Calculated properties

Compound; Symmetry; System; Method; Remark; Result
Li2SiSe3; Cmc21; -; PET-OMAD-S (machine-learned potential); without LO-TO splitting; highest phonon wavenumber at q = 0 (without LO–TO splitting) 468 1/cm
C1 Ge1 Pb2; R3m; uniaxial strain ∥ [0001]: +1.5%; PBEsol; -; atomic volume 25 A^3/atom